RhHf6Se2 (space group P-62m)
functional: r2SCAN
ΔH_f: -0.72 eV atom⁻¹

Zn2CuF6 (space group P21/c)
functional: r2SCAN
ΔH_f: -2.29 eV atom⁻¹

AuPt3Ca4 (space group P4/mmm)
functional: r2SCAN
ΔH_f: -0.92 eV atom⁻¹

PtPd2Ca3 (space group P4/mmm)
functional: r2SCAN
ΔH_f: -0.76 eV atom⁻¹